Calculated properties

DFT (PBEsol) run on La₂Pt₃NiIn₂ in P3m1 finished: density of states within about 0.4 eV of the Fermi level = 0.519 states/eV per atom
hybrid DFT (HSE06) run on InGa₄As₅(100) slab in I4̄m2, 8.1 Å film finished: mean distance to the nearest neighbour = 2.463 Å, distance between the film's outermost nuclei = 6.756 Å, shortest distance between two atoms = 2.425 Å
r²SCAN+rVV10 run on SrPdTe in I41md, (110) surface, 14.1 Å film finished: surface energy = 0.71 J/m²
HISS+SOC run on tetragonal scheelite bismuth vanadium tetraoxide finished: theoretical widest gap near the Fermi level = 3.709 eV, theoretical gap between filled and empty levels = 3.709 eV
r²SCAN+D3(BJ) run on HfTaSe₂Te₂ in C2/m, ultrathin sheet, 1 layer finished: cleavage energy = 0.40 J/m²
DFT (PBEsol) run on ScFeCo2Sb2 in Pmn21 finished: volume = 16.7 Å³ per atom
DFT (r2SCAN) run on Mg₂Y₆C(001) slab in C2/m, 11.4 Å film finished: work function = 3.80 eV
r²SCAN+SOC run on ScCuIn in P6₃/mmc, neutral scandium self-interstitial (Scᵢ), 36-atom cell finished: density of states within about 0.4 eV of the Fermi level = 0.623 states/eV per atom
DFT (PBEsol) run on RbCrVCl₆, (112̄0)-oriented film, about 9 Å thick, with I for the outermost Cl finished: mean distance to the nearest neighbour = 2.473 Å, height between the outermost atoms = 9.977 Å, distance from a replaced site to the nearest atom of the rest of the film = 2.562 Å
DFT (PBEsol) run on Fe₈Al in I4/mmm, neutral interstitial oxygen (Oᵢ), 27-atom cell finished: density of states within about 0.4 eV of the Fermi level = 0.872 states/eV per atom, spin polarisation near the Fermi level = 22.46 %, net spin moment of the cell = 48.18 μB, largest spin moment on one atom = 2.232 μB
PET-MAD-S 1.6 (machine-learned potential) run on Au₂CuSn₃ in P6₃22 finished: lowest optical phonon at the zone centre (negative if imaginary) = 33.44 cm⁻¹
DFT (r2SCAN) run on BaRh₂Cd in Pmmn finished: density of states within about 0.4 eV of the Fermi level = 0.843 states/eV per atom
r²SCAN+rVV10 run on Mn2YB2 in I4/mmm, neutral antisite Y on the Mn sublattice, supercell size: 25 atoms finished: density of states within about 0.4 eV of the Fermi level = 0.544 states/eV per atom, spin polarisation near the Fermi level = -0.17 %, net spin moment of the cell = 17.06 μB, largest spin moment on one atom = 2.388 μB
DFT (PBEsol) run on LiNbO2 in P63/mmc, Co substituting for Nb, 5.56% Co finished: net spin moment of the cell = 3.999 μB, largest spin moment on one atom = 2.393 μB
hybrid DFT (HSE06) run on Ca₃Ni₇Si₂ in R3̄m finished: density of states within about 0.4 eV of the Fermi level = 0.353 states/eV per atom
vdW-DF3-opt2 run on inverse perovskite Sc₃InN finished: density of states within about 0.4 eV of the Fermi level = 0.483 states/eV per atom
HLE17 run on YCoSi in P4/nmm, neutral yttrium monovacancy (VY), 24-atom cell finished: density of states within about 0.4 eV of the Fermi level = 0.819 states/eV per atom
WC run on SrInSn4 in Immm, neutral In vacancy, 24-atom cell finished: density of states within about 0.4 eV of the Fermi level = 0.431 states/eV per atom
r²SCAN+D3(BJ)+SOC run on Ca₂Pt₂SiGe in P2₁ finished: density of states within about 0.4 eV of the Fermi level = 0.256 states/eV per atom, energy of mixing from CaPtSi and CaPtGe in the P213 structure = -3.833 meV/atom
DFT (PBEsol) run on SnGe₃ in R3m, neutral germanium monovacancy (VGe) (site 4 of 6), 32-atom cell finished: density of states within about 0.4 eV of the Fermi level = 0.226 states/eV per atom
rMS-RPBEl run on TaSn2S3Se3 in P3m1, neutral Se-on-Sn antisite (site 2 of 2), 36-atom cell finished: density of states within about 0.4 eV of the Fermi level = 0.224 states/eV per atom
N12 run on molybdenum hemicarbide in Pnnm (remark: doubtful: it includes the strain energy of another functional's geometry) finished: formation energy = -0.25 eV per atom; vs experimental value: Mo2C (β, hexagonal, P63/mmc): formation enthalpy = -46 kJ/mol (298 K)
SevenNet-0 (machine-learned potential) run on CdIn₈ in I4/mmm finished: formation energy = 0.01 eV per atom
HSE12 run on MgHfSb(001) slab in P4/nmm, 22.0 Å film finished: theoretical band gap = 0.00 eV